Computed values

Task: estimate the optB88-vdW//rev-vdW-DF2 result for Al(CH3)2ClF* → Al(CH3)2F* + Cl* on the Al-terminated Al3Ta(110) surface (remark: this method puts whole depositions too far uphill).
Answer: reaction energy (each species adsorbed separately) 0.15 eV

Task: estimate the RPBE//r2SCAN+rVV10 result for the etch step (*O)SiF3 + HF(g) + HF(g) → *OH + HF(g) + SiF4(g) (HF breaking the last Si-O back bond, with a second HF as the proton's relay; once the site has reacted with 1 HF) on α-quartz SiO2(0001) with 9.7 F per nm² (1.44 nm² cell) (remark: not checked against measurements; a lower adsorbed state, with the proton already passed, may exist).
Answer: co-adsorption energy of both molecules before reaction (negative if bound) -0.15 eV

Q: What does LC-ωPBE-D3(BJ)/SMD//B3LYP-D4 give for the aqueous cleavage of the Si-O bond of Si(OSi(OH)3)2(OH)-OSi(OH)3 (a cluster model of SiO2) by HF with H3O⁺ (3 further explicit waters, etchant at 1 mol/L, its parts already together, associative path) (remark: this method missed its lab check; the change with temperature is unreliable)?
A: The log10 of the Eyring rate per bond in s⁻¹ (80 °C, 1 mol/L of preassociated etchant) is 0.8.

Q: What does dielectric-dependent range-separated hybrid r2SCAN give for a single-atom Sn adsorbate on free-standing puckered SnS monolayer (remark: an unsure charge correction; such values missed their lab check)?
A: The transition level above valence band (-1/-2) is 2.42 eV, the transition level below conduction band (-1/-2) is 0.67 eV and the transition level relative to the vacuum level (-1/-2) is -3.25 eV.

Q: What does RPBE give for AuCu3-type MgPd3 (remark: not checked against measurements)?
A: The squared Drude plasma energy is 32.3 eV².

Q: What does harmonic transition-state theory on optB88-vdW//rev-vdW-DF2 give for the reaction Ru(chd)(CO)2* → Ru(CO)2* + chd* on Ru(10-11) (chd: 1,3-cyclohexadiene) (remark: the same calculation in rev-vdW-DF2 missed its lab check on barriers; only an estimate, as no saddle converged)?
A: The log10 of the forward rate constant in s⁻¹ (200 °C) is 7.2, the log10 of the forward rate constant in s⁻¹ (300 °C) is 8.4, the log10 of the forward rate constant in s⁻¹ (400 °C) is 9.2 and the log10 of the backward rate constant in s⁻¹ (300 °C, per site at unit coverages) is 4.8.

Task: estimate the RPBE + dilute-defect thermodynamics result for Al3Y [P63/mmc, #194] (0.2 at% Y above stoichiometry) (remark: the same calculation in r2SCAN missed its lab check on diffusion in compounds; a lower path may exist).
Answer: effective activation energy at 300 °C of diffusion by the Y vacancy, formation plus migration (along c) 6.73 eV, effective activation energy at 300 °C of diffusion by the divacancy, formation plus migration (along c) 5.76 eV and effective activation energy at 300 °C of diffusion by the Y interstitial, formation plus migration (along c) 4.24 eV

Task: estimate the dielectric-dependent range-separated hybrid r2SCAN result for Ti on Mo's site in free-standing monolayer 2H-MoTe2 (remark: such values missed their lab check).
Answer: transition level above valence band (+1/0) 0.23 eV, transition level below conduction band (+1/0) 1.67 eV, transition level relative to the vacuum level (+1/0) -5.17 eV, transition level above valence band (0/-1) 0.84 eV, transition level below conduction band (0/-1) 1.06 eV and transition level relative to the vacuum level (0/-1) -4.55 eV